Calculated properties

NaLuAg2Cl6 in R3, No. 146, at 6 GPa; PBEsol (remark: doubtful); hole eff. mass (directional harmonic avg.) 1.369 m0; polycrystalline shear wave velocity 0.749 km/s; Debye temperature from elastic constants 92.09 K
BaSrAgAs in F-43m, No. 216; PBEsol (remark: doubtful); orientationally averaged electronic relative permittivity εr,∞ 33.72; isotropically averaged refractive index n(λ → ∞) 5.806
B2 CsBr; LDA; CBM effective mass 0.39 m0
CeN in Fm-3m, +1% biaxial strain in the (111) plane, other dimensions held; MACE-MPA-0 (machine-learned potential); strain energy 3.346 meV per atom; mean biaxial stress (tension positive) 3.277 GPa